DFT results

single Rh-for-Mo substitution 2.4 Å under the terminating Si plane of Mo3Si(110) / rev-vdW-DF2 / height of the rhodium atom over the uppermost atoms of the pristine surface -2.43 Å / Rh displacement from the ideal lattice site 0.07 Å / Rh–Si NN distance 2.44 Å / Rh–Mo NN distance 2.54 Å / Rh Bader charge -0.77 e / Δr_max (host atoms) 0.19 Å
Rh in place of one Ir atom 0.3 Å below the Al/Ir-terminated IrAl(110) surface / rev-vdW-DF2 / height of the rhodium atom over the uppermost atoms of the pristine surface -0.25 Å / Rh displacement from the ideal lattice site 0.00 Å / Rh–Al NN distance 2.49 Å / Rh–Ir NN distance 2.97 Å / Rh Bader charge -1.57 e / Δr_max (host atoms) 0.02 Å
single Rh-for-Nb substitution 3.3 Å under the terminating Si plane of NbSi2(10-12) / rev-vdW-DF2 / height of the rhodium atom over the uppermost atoms of the pristine surface -3.46 Å / Rh displacement from the ideal lattice site 0.20 Å / Rh–Si NN distance 2.49 Å / Rh Bader charge -0.78 e / Δr_max (host atoms) 0.29 Å
TiN(100) with Rh in place of one N atom 4.3 Å below the surface / rev-vdW-DF2 / height of the rhodium atom over the uppermost atoms of the pristine surface -4.18 Å / Rh displacement from the ideal lattice site 0.11 Å / Rh–Ti NN distance 2.30 Å / Rh Bader charge -1.17 e / Δr_max (host atoms) 0.38 Å
Mo(100) with one top-layer Mo atom replaced by Rh / rev-vdW-DF2 / height of the rhodium atom over the uppermost atoms of the pristine surface -0.09 Å / Rh displacement from the ideal lattice site 0.24 Å / Rh–Mo NN distance 2.64 Å / Rh Bader charge -0.76 e / Δr_max (host atoms) 0.27 Å
single Rh-for-Ir substitution 0.8 Å under the terminating Si plane of IrSi(011), lattice constants ordered b < a < c / rev-vdW-DF2 / height of the rhodium atom over the uppermost atoms of the pristine surface -0.81 Å / Rh displacement from the ideal lattice site 0.03 Å / Rh–Si NN distance 2.37 Å / Rh–Ir NN distance 2.80 Å / Rh Bader charge -0.69 e / Δr_max (host atoms) 0.03 Å